r²SCAN+rVV10 run on polar orthorhombic (Pca21) ZrO2 with Nb on 6.25% of the cation sites and N on 3.12% of the anion sites, stress-free, one quasi-random Zr30Nb2O62N2 cell finished: mean Bader charge on Nb atoms = 2.78 e, mean Bader charge on Zr atoms = 2.68 e, mean Bader charge on O atoms = -1.34 e, mean Bader charge on N atoms = -1.57 e
r²SCAN+rVV10 run on antipolar orthorhombic (Pbca) HfO2 with Nb on 6.25% of the cation sites and N on 3.12% of the anion sites, stress-free, one quasi-random Hf30Nb2O62N2 cell finished: mean Bader charge on Nb atoms = 2.74 e, mean Bader charge on Hf atoms = 2.73 e, mean Bader charge on N atoms = -1.54 e, mean Bader charge on O atoms = -1.36 e
r²SCAN+rVV10 run on tetragonal (P42/nmc) Hf0.5Zr0.5O2 with Nb on 6.25% of the cation sites and N on 3.12% of the anion sites, stress-free, one quasi-random Hf15Zr15Nb2O62N2 cell finished: mean Bader charge on Nb atoms = 2.73 e, mean Bader charge on Hf atoms = 2.73 e, mean Bader charge on Zr atoms = 2.69 e, mean Bader charge on O atoms = -1.35 e, mean Bader charge on N atoms = -1.57 e
r²SCAN+rVV10 run on niobium-doped tetragonal ZrO₂ (P42/nmc), 12.5% of cation sites occupied by Nb, with compensating vacancies on 3.12% of cation sites, zero pressure, one Zr₂₇Nb₄O₆₄ SQS finished: mean Bader charge on Nb atoms = 2.86 e, mean Bader charge on Zr atoms = 2.70 e, mean Bader charge on O atoms = -1.32 e